Computed values

TlBiS4 (space group Ibca, #73) | hybrid DFT (HSE06) | computed VBM–CBM gap 0.82 eV
RhAsSe (space group Pca2_1, #29) | r2SCAN+rVV10 | modulus of elasticity in shear 93 GPa | Young modulus 231 GPa
NiPd3O8 (space group R-3m) | r2SCANh | computed minimum direct energy gap 2.55 eV | D_calc 5.80 g/cm3
Sr2PdO3 (space group Pmma), no spin | DFT (r2SCAN) | formation energy from the elements -2.28 eV per atom
ordered Mg0.75Zn0.25O (space group Cm, #8) | r2SCAN+rVV10 | bulk modulus B0 131 GPa
ScHO (space group F-43m) | an optimally tuned hybrid (PBE-based) | computed Eg,dir − Eg,fund (OT hybrid functional) 0.73 eV | optimally tuned short-range exact-exchange fraction 36.2 % | spread of the Wannier function used for tuning 1.38 Å²
CuMg2Se6 (space group Pbca, #61) | r2SCAN+rVV10 (remark: the magnetic order is undecided) | net magnetization 0.02 μB/atom
Hg2W3MoSe6S2 (space group P-3m1, #164), temperature: 600, bands: hse06, carriers: electrons, doping: 19 | r2SCAN's bands fitted to HSE06's (with spin-orbit coupling) | band gap used in the calculation (HSE06 with spin-orbit coupling) 0.67 eV
MgAl2Ti5N9H2 (space group R3m) | DFT (r2SCAN) | maximum local magnetic moment 0.12 Bohr magnetons | μ_0M_s 0.03 T | Fermi-level spin polarization magnitude 23 %
(0001)-oriented Cs4Ba3Bi(CO3)4SeF3 surface (space group P-6m2, #187) | r2SCAN+rVV10 | surface energy γ 0.30 J m⁻²
Au8Si3 (space group Ibam), start: r²SCAN | G0W0 from r2SCAN | excited-electron lifetime at 2 eV from one-shot GW 11.3 fs | G0W0 electron inelastic scattering length at 2 eV 6.6 nm | τh at 2 eV (G₀W₀) 14.2 fs | inelastic scattering length of holes at 2 eV in the G0W0 approximation 5.0 nm | G0W0 electron inelastic scattering length at 5 eV 1.7 nm
YO (space group P4/nmm, #129) | DFT (r2SCAN) | volume per atom 13.8 Å^3/atom
quaternary Heusler VMnCoAl (space group F-43m, #216) | DFT (r2SCAN) | D_calc 6.92 g/cm3 | E_compound − E_competing phases 91 meV/atom | cohesion energy 4.36 eV per atom
Ba6O5 (space group P4/mmm, #123) | optB86b-vdW | volume per atom 23.2 Å^3/atom
AgPd2Al5O10H2 (space group R-3m, #166) | DFT (r2SCAN) | luminous transmittance in daylight (200 nm film) 14 % | spectral reflectance at 555 nm 13 % | reflectance difference between polarizations at 555 nm 6 points
BaCeO3 (space group Pnma) | DFT (r2SCAN) | bulk modulus B0 120 GPa
(001)-oriented Sr2La surface (space group P4/nmm, #129) | DFT (r2SCAN) | WF 2.59 eV
Si2CS2 (space group I-4m2, #119) | rev-vdW-DF2 | volume per atom 16.4 Å^3/atom
MnCo3Al2 (space group P4/mmm) | DFT (r2SCAN) | volume per atom 11.5 Å^3/atom
Co3GeSi5 (space group P4/nmm) | DFT (r2SCAN) | D_calc 5.61 g/cm3 | E_compound − E_competing phases 48 meV/atom | cohesion energy 4.91 eV per atom | electronic DOS g(EF) 0.38 per eV per atom
ordered In0.5Ga0.375Al0.125 (space group I4/mmm, #139) | r2SCAN+rVV10, from the Fermi surface | average plasma frequency ωp 10.18 eV
Ba3TeO6 (space group Cc) | an optimally tuned hybrid (PBE-based) | optimally tuned short-range exact-exchange fraction 24.6 % | spread of the Wannier function used for tuning 1.67 Å²
(010)-oriented Cu2CdBS3Br surface (space group Pmn2_1, #31) | DFT (r2SCAN) | ionisation energy 5.28 eV
D019 Ti3Ga | DFT (r2SCAN) | computed VBM–CBM gap 0.00 eV
V2O4F (space group Cm, #8) | r2SCAN+U+rVV10 | net magnetization 0.00 μB/atom
SmScO3 (space group Pnma, #62) | DFT (r2SCAN) | D_calc 6.37 g/cm3 | E_compound − E_competing phases -25 meV/atom
ReAlSi (space group I4mm, #107), temperature: 300 | DFT (r2SCAN) | κL along the highest-κ direction at 300 K (r2SCAN, BTE) 24.62 W/(m K) | lattice contribution to the thermal conductivity at 300 K (directional average, single isotope per element, r2SCAN + BTE) 24.35 W/(m K) | Γ_4ph/Γ_total of heat-carrying phonons at 300 K (r2SCAN, BTE) 2.2 % | cutoff MFP giving half of the total lattice thermal conductivity at 300 K by the BTE with the r2SCAN meta-GGA 68.4 nm | r2SCAN-BTE κl ∥ a at 300 K 24.62 W/(m K) | lattice thermal conductivity along the b axis at 300 K (BTE, r2SCAN) 24.62 W/(m K)
Au2Al3 (space group P-3m1, #164) | r2SCAN+rVV10 | D_calc 9.02 g/cm3 | E_compound − E_competing phases 92 meV/atom | cohesion energy 4.11 eV per atom | electronic DOS g(EF) 0.26 per eV per atom
DyHS (space group P-6m2, #187) | r2SCAN+rVV10 | formation energy from the elements -1.84 eV per atom
(110)-oriented B20 MnSi surface | DFT (r2SCAN) | WF 4.93 eV
TlAu3S2 (space group P-3m1, #164) | DFT-PBEsol | net magnetization 0.00 μB/atom
Heusler YMgZn2 | DFT (r2SCAN) | room-temperature resistivity 11.4 micro-ohm cm